First-principles data

crystal, functional, remark, thermodynamic threshold energy at 0 K [eV]
dissociative electron attachment to gas-phase CH₂Br₂ yielding Br⁻ and CH₂Br, r2SCAN-D4//ωB97X-D3(BJ), not checked against measurements, -0.71